First-principles data

amorphous InGaZnO4 of low density (5.53 g/cm³), O atom (neighbours In at 2.10 Å (which has 5 O), In at 2.17 Å (5 O), In at 2.26 Å (6 O), In at 2.35 Å (6 O); 2.31 Å from the defect) at an O vacancy (charge +2; the missing O was bonded to 2 In and 2 Ga; nearest metals In at 2.3 Å, Ga at 2.5 Å, In at 2.6 Å, Ga at 3.0 Å and Ga at 3.3 Å); DFT (r2SCAN) (remark: such values missed their lab check; a learned potential made the glass); quadrupole coupling C_Q of ¹⁷O 2.58 MHz; field-gradient asymmetry η 0.78